Computed values

At the HSE06 + one-dimensional multiphonon theory level, Re on Hf's site in monoclinic HfO2 (P21/c) (net spin 1 μB at charge -2 and 0 μB at charge -3, in a metastable form at charge -2) (remark: one charge is never the lowest (negative U); such values missed their lab check badly, and real capture can be far faster) shows a direct multiphonon electron capture cross-section at room temperature, charge state -2 of 1.9e-18 cm², a direct multiphonon electron capture cross-section at 150 K, charge state -2 of 1.5e-19 cm², a direct multiphonon electron capture cross-section at 450 K, charge state -2 of 5.7e-18 cm², an electron capture coefficient Cn at room temperature by direct multiphonon capture, initial charge state -2 of 1.8e-11 cm³/s and a thermal activation energy of σn near 300 K, electron capture at q = -2 of 0.08 eV.